PtAg4 (space group C2/m) | r²SCAN | real dielectric function ε1(633 nm) -10 | imaginary relative permittivity (2nk) at 633 nm 13
Nb3Ir4Zn (space group P4/mmm) | r²SCAN | real dielectric function ε1(633 nm) 11 | imaginary relative permittivity (2nk) at 633 nm 26